{"formula": "BN", "sg": "F-43m, no. 216", "case": "vanadium incorporated on the boron sublattice, charge 0, spin 1, about Td symmetry, nucleus: B with 4 N at 1.56 Å, 3.61 Å from the atom with the most spin, mean of 6 alike", "xc": "PBEsol on HSE06 geometries", "isotropic ¹¹B hyperfine coupling a [MHz]": 0.16, "axial ¹¹B hyperfine coupling b (A∥ = a + 2b) [MHz]": 0.57, "quadrupole coupling eQVzz/h of ¹¹B [MHz]": -0.05, "net spin on the atom (in its Voronoi cell) [electrons]": 0.000}